Calculated properties

We ran r2SCAN meta-GGA on interstitial Zn in amorphous Si2N2O (q = 0, average of the lowest-energy sites of the cells) (remark: this method missed its lab check; a learned potential made the glass; the guest binds to a flaw of the glass in some cells) and found that its distance from Zn to its nearest atom is 2.14 Å.

When interstitial Zn at the As core of the 30° Shockley partial in AlAs in F-43m (Burgers vector 1/6⟨112⟩, line along ⟨110⟩, glide plane (111), core structure: glide set, with its core atoms paired along the line, one defect per 16.1 Å of line) is calculated with r2SCAN meta-GGA, the distance from Zn to its nearest atom (at the core, charge 0) is 2.34 Å, the Löwdin charge of Zn (at the core, charge 0) is 1.20 e, the distance of its best site from the core's centre (charge 0) is 1.0 Å and the excess Voronoi volume of its best site in the clean core (charge 0) is 1.7 %.

We ran r2SCAN meta-GGA on Ga-site Zn at an a+c mixed threading dislocation (TMD) in GaN in #186 (b = (1/3)⟨11-23⟩, u = [0001], gliding on (1-100), lowest-energy core of those found, linear defect density 1/(10.4 Å)) and found that its distance from Zn to its nearest atom (at the core, charge -1) is 1.91 Å, its Löwdin charge of Zn (at the core, charge -1) is 1.49 e, its distance of its best site from the core's centre (charge -1) is 4.6 Å and its excess Voronoi volume of its best site in the clean core (charge -1) is 8.5 %.